InAl₂PSb₂ (P3m1) was studied in PBEsol, where its density of states within about 0.4 eV of the Fermi energy equals 0.071 states/eV per atom.